Simulation summary

β-Si3N4, Sb_Si defect, charge 0, spin 1/2, about Cs symmetry, nucleus: N with 3 Si at 1.75 Å, 2.92 Å from the atom with the most spin by PBEsol on HSE06 geometries (remark: this charge is never the stable one) -> isotropic ¹⁴N hyperfine coupling a 5.47 MHz, axial ¹⁴N hyperfine coupling b (A∥ = a + 2b) 1.41 MHz, quadrupole coupling eQVzz/h of ¹⁴N -1.91 MHz, net spin on the atom (in its Voronoi cell) 0.041 electrons
GaN, Sb_Ga defect, charge +1, spin 1/2, about C3v symmetry, nucleus: N with 3 Ga at 1.96 Å and 1 Sb at 2.12 Å, with the most spin by PBEsol on HSE06 geometries -> isotropic ¹⁴N hyperfine coupling a 73.1 MHz, axial ¹⁴N hyperfine coupling b (A∥ = a + 2b) 8.30 MHz, quadrupole coupling eQVzz/h of ¹⁴N 0.86 MHz, net spin on the atom (in its Voronoi cell) 0.176 electrons
Si2N2O (Cmc21), O on N's site next to a vacancy of N, charge +1, spin 1/2, about C1 symmetry, nucleus: N with 3 Si at 1.71 to 1.74 Å, 4.7 Å from the atom with the most spin by DD-PBE0 on HSE06 geometries (remark: this charge is never the stable one) -> isotropic ¹⁴N hyperfine coupling a 14.0 MHz, axial ¹⁴N hyperfine coupling b (A∥ = a + 2b) 3.09 MHz, quadrupole coupling eQVzz/h of ¹⁴N -1.97 MHz, net spin on the atom (in its Voronoi cell) 0.057 electrons